Calculated properties

wurtzite zinc oxide [No. 186], Mn on the Zn site, charge +2, spin 3/2, about Cs symmetry, nucleus: Zn with 4 O at 1.93 to 2.15 Å, 3.27 Å from the atom with the most spin | DD-PBE0 on HSE06 geometries (remark: the isotropic part lacks core polarization) | ⁶⁷Zn Fermi contact parameter a 1.60 MHz | axial component (A∥ − A_iso)/2 of the ⁶⁷Zn hyperfine tensor 0.19 MHz
InGaZnO4 (IGZO) [No. 10], vacancy–Sn complex (Va_{Ga}–Sn_{Ga}), Ga and Zn ordered in rows, charge -1, spin 1/2, about C1 symmetry, nucleus: Zn with 4 O at 1.91 to 1.98 Å, 2.3 Å from the atom with the most spin | r²SCAN on HSE06 geometries (remark: this charge is never the stable one; the isotropic part lacks core polarization) | ⁶⁷Zn Fermi contact parameter a -29.6 MHz | axial component (A∥ − A_iso)/2 of the ⁶⁷Zn hyperfine tensor 5.18 MHz